DFT results

We ran r2SCAN+D3(BJ) on C7H6As2 in #4 and found that its electron effective mass is 1.31 electron masses.
We ran DFT (PBEsol) on CsLuO2 in R-3m and found that its electron effective mass is 0.44 electron masses.
When C5FeO5 in #15 (at a pressure of 0.5 GPa) is calculated with mBEEF, the electron effective mass is 3.61 electron masses.
We ran BEEF-vdW on Al7P6Sb in #8 (under uniaxial strain of +1.5% in the [010] direction) and found that its electron effective mass is 0.36 electron masses.